First-principles data

r2SCAN+rVV10 with HSE06 band edges gives GaAs(110) (F4̄3m) covered by KNdTe₂(101̄4) (R3̄m) (remark: 4f levels left out) a valence-band edge of KNdTe₂ above that of GaAs of -0.251 eV and a conduction-band edge of KNdTe₂ above that of GaAs of 0.0325 eV.
r2SCAN+rVV10 with HSE06 band edges predicts that MgAl₂O₄(111) (Fd3̄m) covered by NaBiO₃(0001) (R3̄) has a valence-band edge of NaBiO₃ above that of MgAl₂O₄ of -1.27 eV and a conduction-band edge of NaBiO₃ above that of MgAl₂O₄ of -5.91 eV.
r2SCAN+rVV10 with HSE06 band edges predicts that Pm-3m LaAlO3(100) on F-43m ZnS(100), fit 2 has a valence-band edge of LaAlO₃ above that of ZnS of -1.25 eV and a conduction-band edge of LaAlO₃ above that of ZnS of 0.212 eV.
r2SCAN+rVV10 with HSE06 band edges predicts that MoTe₂(0001) (P6₃/mmc) covered by Sc₂Si₂O₇(010) (C2/m) has a valence-band edge of Sc₂Si₂O₇ above that of MoTe₂ of -2.12 eV and a conduction-band edge of Sc₂Si₂O₇ above that of MoTe₂ of 3.06 eV.
r2SCAN+rVV10 with HSE06 band edges gives P63/mmc InGaO3(0001) on P42/mnm TiO2(110) a valence-band edge of InGaO₃ above that of TiO₂ of -0.375 eV and a conduction-band edge of InGaO₃ above that of TiO₂ of -0.453 eV.
r2SCAN+rVV10 with HSE06 band edges predicts that Si₂N₂O(100) (Cmc2₁) covered by Ga₂O₃(011̄2) (R3̄c), fit 3 has a valence-band edge of Ga₂O₃ above that of Si₂N₂O of -2.77 eV and a conduction-band edge of Ga₂O₃ above that of Si₂N₂O of -4.79 eV.
r2SCAN+rVV10 with HSE06 band edges gives GaAs(110) (F4̄3m) covered by BeF₂(101̄1) (P3₁21) a valence-band edge of BeF₂ above that of GaAs of -7.20 eV and a conduction-band edge of BeF₂ above that of GaAs of 2.56 eV.
r2SCAN+rVV10 with HSE06 band edges predicts that ScAlN₂(010) (Pmc2₁) [wurtzite (10-10)] covered by SrZn₂P₂(101̄1) (P3̄m1) has a valence-band edge of SrZn₂P₂ above that of ScAlN₂ of 1.36 eV and a conduction-band edge of SrZn₂P₂ above that of ScAlN₂ of -1.41 eV.